Calculated properties

formula  symmetry  functional  states at the Fermi level [per eV per atom]
Ca3YbSb3  Cc  r²SCAN+rVV10  0.76
tetragonal Zr₄CoAl  I422  r2SCAN meta-GGA  0.94